According to PBEsol, a Ni atom occupying a Pt lattice site (site 3 of 3) in P2Pt5 (C2/c, monoclinic) (dopant: Ni, 3.33%) has a density of states within about 0.4 eV of the Fermi energy of 0.428 states/eV per atom.
At the HSE06 level, the CGeY3(100) surface (Cmcm, orthorhombic) (d_slab = 7.4 Å) shows a density of states within about 0.4 eV of the Fermi energy of 0.408 states/eV per atom.
According to HSE12s, a Cl atom occupying a Se lattice site (site 4 of 4) in Pt2Se8SnTi (P-1, triclinic) (sublattice concentration 1/16) has a density of states within about 0.4 eV of the Fermi energy of 0.128 states/eV per atom.
According to r2SCAN+rVV10+SOC, a Sn atom occupying an Al lattice site in Al4BaZn3 (P4/mmm, tetragonal) (sublattice concentration 1/16) has a density of states within about 0.4 eV of the Fermi energy of 0.304 states/eV per atom.
At the r2SCAN level, neutral antisite Zn on the Mg sublattice (next to 8 Mg and 2 Zn) in BaMg11Zn (P-1, triclinic) (26-site supercell) shows a density of states within about 0.4 eV of the Fermi energy of 0.423 states/eV per atom.
At the r2SCAN level, ordered Mg0.5Zn0.5La (P4/mmm, tetragonal) shows a density of states within about 0.4 eV of the Fermi energy of 0.901 states/eV per atom.
According to r2SCAN+rVV10, Mn substituting for Ru (site 2 of 2) in Mg3RuO6 (R-3) (1 in 4) has a density of states within about 0.4 eV of the Fermi energy of 0.337 states/eV per atom, a spin polarization near the Fermi level of 83.35 %, a total spin magnetic moment of the cell of 7.001 Bohr magnetons and a maximum site-projected spin moment of 2.507 Bohr magnetons.
At the vdW-DF-cx level, CoGe2Si2W (P4/mmm, tetragonal) shows a density of states within about 0.4 eV of the Fermi energy of 0.373 states/eV per atom.
According to PBEsol, a neutral Mg-on-Co antisite in MgCoNi2C (P4/mmm) (30-atom cell) has a density of states within about 0.4 eV of the Fermi energy of 0.632 states/eV per atom.
At the PBEsol level, the neutral Pt vacancy (next to 4 Ga and 8 Pt) in GaPt6Ti (P4/mmm, tetragonal) (32-site supercell) shows a density of states within about 0.4 eV of the Fermi energy of 0.483 states/eV per atom.
At the PBEsol level, neutral interstitial N in Nb2P4TaW (Pmm2, orthorhombic) (32-site supercell) (remark: doubtful: the average over energy may be far from the value at the Fermi level itself, and can even change the other way) shows a density of states within about 0.4 eV of the Fermi energy of 0.335 states/eV per atom.
At the rev-vdW-DF2 level, O3Se3Sn4Te2 (Pm, monoclinic) shows a density of states within about 0.4 eV of the Fermi energy of 0.232 states/eV per atom.
At the optB86b-vdW level, an Ir atom occupying a Co lattice site in AlCo2Si2 (P-3m1, trigonal) (sublattice concentration 1/18) shows a density of states within about 0.4 eV of the Fermi energy of 0.328 states/eV per atom.
At the N12 level, Au4Ge3MgSr2 (P-4m2, tetragonal) shows a density of states within about 0.4 eV of the Fermi energy of 0.417 states/eV per atom.
According to HSE12s, an Al atom occupying a Ge lattice site (site 3 of 7) in CGe7 (Pm, monoclinic) (sublattice concentration 1/28) has a density of states within about 0.4 eV of the Fermi energy of 0.092 states/eV per atom.
According to r2SCAN+D3(BJ), the neutral Pt vacancy (next to 3 Se and 3 Te) in ordered HfPtSe2.5Te1.5 (Pm, monoclinic) (24-site supercell) has a density of states within about 0.4 eV of the Fermi energy of 0.229 states/eV per atom.
According to PBEsol+D3(BJ), an Au atom occupying a Cu lattice site (5-fold site) in As4Cu3MgSr2 (C222, orthorhombic) (sublattice concentration 1/9) has a density of states within about 0.4 eV of the Fermi energy of 0.167 states/eV per atom.
At the rev-vdW-DF2 level, LaPo (Fm-3m) shows a density of states within about 0.4 eV of the Fermi energy of 0.655 states/eV per atom.
According to r2SCAN, A15 AuV3 (Pm-3n, cubic) has a density of states within about 0.4 eV of the Fermi energy of 1.355 states/eV per atom.
According to SOGGA, Heusler GaRu2V has a density of states within about 0.4 eV of the Fermi energy of 0.325 states/eV per atom.
According to PBEsol, a neutral Sc vacancy (14-fold site) in Sc2NiAl (Pmm2) (32-atom cell) has a density of states within about 0.4 eV of the Fermi energy of 0.687 states/eV per atom.
At the PBEsol level, ordered ZrSi1.25Ge0.75 (Cm, monoclinic) shows a density of states within about 0.4 eV of the Fermi energy of 0.297 states/eV per atom, a modulus of rigidity (Hill average) of 93.95 GPa, a Young's modulus E in the Hill approximation of 226.9 GPa, a highest Γ-point phonon frequency of the simulation cell of 388.2 cm-1, an enthalpy of mixing ΔH_mix from the Cmcm end members ZrSi2 and ZrGe2 of 15.20 meV/atom and a Voigt-Reuss-Hill Poisson ratio ν_VRH of 0.208.
At the r2SCAN level, Ta7BiGa4C4 (P-3m1) (far pair) shows a density of states within about 0.4 eV of the Fermi energy of 0.377 states/eV per atom.
At the SCAN level, a Ti atom occupying an Y lattice site (next to 12 Si) in PtSi3Y2 (P6/mmm, hexagonal) (sublattice concentration 1/8) shows a density of states within about 0.4 eV of the Fermi energy of 0.306 states/eV per atom.